DFT results

1. h-BN (space group P6$_3$/mmc), B-site Si next to an interstitial H atom, 0 charge state, lattice parameters fixed at experimental values: DFT-r2SCAN q$_{Bader}$(N) averaged over 3 atoms 2.0 Å from the defect center -2.26 e, q$_{Bader}$(B) averaged over 6 atoms 2.8 Å from the defect center 2.22 e, net Bader charge of one nitrogen atom located 2.8 Å from the centre of the defect -2.21 e, q$_{Bader}$(B) averaged over 3 atoms 3.0 Å from the defect center 2.22 e, q$_{Bader}$(N) averaged over 3 atoms 3.1 Å from the defect center -2.22 e
2. wurtzite GaN, Ga-site Sc next to Ga-site Sn, charge +1, atom: N with 2 Ga at 1.95 to 1.96 Å, 1 Sn at 2.03 Å and 1 Sc at 2.10 Å, 2.0 Å from the defect: DFT-r2SCAN ground-state Bader charge of N -1.64 e, change in N Bader charge relative to the perfect crystal -0.03 e
3. clean m-HfO$_2$(001), N atom (bonded to 3 Si) of intact adsorbed trisilylamine, adsorbed at a surface density of 0.95 × 10¹⁴ per cm²: r²SCAN on r²SCAN+rVV10 geometries (remark: the surface is metastable, as it has a lower form; at best metastable, as a reacted form is lower; a bond of the surface opens) ground-state Bader charge of N -2.30 e, QTAIM charge of N in the presence of the core hole, including the hole's charge -1.72 e, gain in QTAIM electron population of the adsorbate due to the core hole (exaggerates the charge transfer) 0.18
4. beta-Si3N4 (space group P63/m), interstitial Ir, charge -3: DFT-r2SCAN net Bader charge of one nitrogen atom located 5.1 Å from the centre of the defect -2.31 e